wurtzite GaN (space group P63mc), Fe on Ga's site next to a vacancy of N, net spin 4 μB at charge 0 and 3 μB at charge -1 by r2SCAN + one-dimensional multiphonon theory with HSE06 coupling (remark: other routes probably dominate; such values missed their lab check badly, and real capture can be far faster) => direct multiphonon capture cross-section at 300 K (electron capture at charge 0) 1.1e-18 cm²
4H-silicon carbide, Si monovacancy complexed with a C-on-Si antisite, at the h site of Si and the k site of Si, spin moment 2 μB in charge state -2 and 1 μB in charge state -3 by DD-r2SCAN + one-dimensional multiphonon theory with HSE06 coupling (remark: the spin is unsure; from an extrapolated curve; such values missed their lab check badly, and real capture can be far faster) => direct multiphonon capture cross-section at 300 K (electron capture at charge -2) 1.5e-20 cm²
monoclinic hafnium oxide (space group P21/c), O monovacancy complexed with Y on the Hf site, 3-coordinate O site, mean O–Hf bond length 2.08 Å, spin-only moments 1 μB (charge 0) and 0 μB (charge -1) by HSE06 + one-dimensional multiphonon theory (remark: other routes probably dominate; depends on where the coupling is taken; such values missed their lab check badly, and real capture can be far faster) => direct multiphonon capture cross-section at 300 K (electron capture at charge 0) 1.8e-16 cm², direct multiphonon capture cross-section at 150 K (electron capture at charge 0) 2.2e-16 cm², direct multiphonon capture cross-section at 450 K (electron capture at charge 0) 1.6e-16 cm², direct multiphonon capture coefficient at 300 K (electron capture at charge 0) 1.7e-09 cm³/s, activation energy of the capture cross-section near 300 K (electron capture at charge 0) -0.01 eV
corundum (alumina), O monovacancy complexed with C on the Al site, spin-polarized, total moment 0 μB at charge state +3 and 1 μB at charge state +2, not the lowest-energy structure but a metastable one at charge state +2 by DD-r2SCAN + one-dimensional multiphonon theory with HSE06 coupling (remark: it has rearranged away from the named sites; one charge is never the lowest (negative U); an unsure charge correction; from an extrapolated curve; other routes probably dominate; such values missed their lab check badly, and real capture can be far faster) => direct multiphonon capture cross-section at 300 K (electron capture at charge +3) 9.3e-24 cm²
rutile titanium dioxide, Fe on the Ti site, μ_tot(q = 0) = 4 μB, μ_tot(q = -1) = 5 μB by HSE06 + one-dimensional multiphonon theory (remark: depends on the cell's size; such values missed their lab check badly, and real capture can be far faster) => direct multiphonon capture cross-section at 300 K (electron capture at charge 0) 4.6e-21 cm², direct multiphonon capture cross-section at 150 K (electron capture at charge 0) 7.6e-22 cm², direct multiphonon capture cross-section at 450 K (electron capture at charge 0) 2.3e-20 cm², direct multiphonon capture coefficient at 300 K (electron capture at charge 0) 5.7e-14 cm³/s, activation energy of the capture cross-section near 300 K (electron capture at charge 0) 0.09 eV